Simulation summary

O on Se's site in free-standing monolayer WSe2 (2H) under 2% biaxial tension
functional: r2SCAN+rVV10
q at E_F = E_VBM + E_g/2: 0.00 e